First-principles data

According to r2SCAN+rVV10, NiSe₅ (nickel selenide) in Cmmm has a volume of 21.3 Å³ per atom. According to DFT-r2SCAN, the Hf-Ti compound HfTi₂ in P-62m has a volume of 19.0 Å³ per atom. At the DFT-r2SCAN level, the Pd-Au-In compound PdAuIn in I4mm shows a volume of 17.6 Å³ per atom. According to r2SCAN+U, Rb₃WF₇ (rubidium tungsten fluoride) in P4/mbm has a volume of 18.4 Å³ per atom. According to r2SCAN+rVV10, La₂YScSe₆ (lanthanum yttrium scandium selenide) in P2₁/c has a volume of 26.8 Å³ per atom. At the DFT-r2SCAN level, the Pd-Ag compound Pd₂Ag₃ in P2₁/m shows a volume of 16.6 Å³ per atom. At the DFT-r2SCAN level, BaCoN₃ (barium cobalt nitride) in Cmcm shows a volume of 14.9 Å³ per atom. According to DFT-r2SCAN, Ba₂AmTaO₆ (barium americium tantalum oxide) in C2/m has a volume of 15.7 Å³ per atom. According to DFT-r2SCAN, ScIrGe in P-62m has a volume of 16.4 Å³ per atom. According to DFT-r2SCAN, Sc₂SiTe in R-3m has a volume of 23.2 Å³ per atom. According to DFT-r2SCAN, CaGe₃Ir₆Si in P-6m2 has a volume of 15.4 Å³ per atom. According to DFT-r2SCAN, Pd3Au2Zn in Cmmm has a volume of 15.5 Å³ per atom. According to DFT-r2SCAN, LaTh₅S₆ (lanthanum thorium sulfide) in C2/m has a volume of 23.7 Å³ per atom. According to DFT-r2SCAN, SrCuCrSe3 in Cmcm has a volume of 21.3 Å³ per atom. At the r2SCAN+U level, Mg₂FeNbO₆ (magnesium iron niobium oxide) in R3 shows a volume of 10.6 Å³ per atom. According to r2SCAN+rVV10, Ac6CrSi2S14 in P1 has a volume of 25.0 Å³ per atom. At the DFT-r2SCAN level, the Ac-Tl-In compound Ac₂TlIn in Fm-3m shows a volume of 35.0 Å³ per atom. According to DFT-r2SCAN, the Hf-Pd-Ga compound Hf₂Pd₂Ga₃ in C2/m has a volume of 16.7 Å³ per atom. At the DFT-r2SCAN level, the Hf-Nb-Sn compound HfNbSn in I4/mmm shows a volume of 20.9 Å³ per atom. According to DFT-r2SCAN, the Hf-V-Fe compound HfV₂Fe₉ in R-3m has a volume of 13.2 Å³ per atom. At the DFT-r2SCAN level, CaAg3Al5 in Cmcm shows a volume of 19.6 Å³ per atom. At the DFT-r2SCAN level, Ba₃TaNb₄O₁₅ (barium tantalum niobium oxide) in P4/mbm shows a volume of 13.9 Å³ per atom. At the DFT-r2SCAN level, Fe5Sn in P-3m1 shows a volume of 13.1 Å³ per atom. According to DFT-r2SCAN, the Cr-Mn-Co compound CrMnCo₂ in P4/mmm has a volume of 11.9 Å³ per atom. At the DFT-r2SCAN level, Sr2RhPd3Ga4 in P-4m2 shows a volume of 19.6 Å³ per atom. At the DFT-r2SCAN level, CaPdScO₄ (calcium palladium scandium oxide) in C2/c shows a volume of 12.6 Å³ per atom. According to DFT-r2SCAN, the V-W-Mo compound V₆WMo₃ in P2₁/m has a volume of 14.2 Å³ per atom. At the DFT-r2SCAN level, Pd3Cu2Au6 in P-1 shows a volume of 15.8 Å³ per atom. At the DFT-r2SCAN level, the Cu-Ag-Zn compound CuAg₆Zn₅ in Immm shows a volume of 15.3 Å³ per atom. According to DFT-r2SCAN, the Pd-Au compound Pd₄Au₅ in I4/mmm has a volume of 16.3 Å³ per atom. At the r2SCAN+U+rVV10 level, BrClCr in Cm shows a volume of 24.7 Å³ per atom. According to DFT-r2SCAN, the Sc-Ir-Ga compound Sc₃Ir₂Ga₄ in C2/m has a volume of 17.0 Å³ per atom.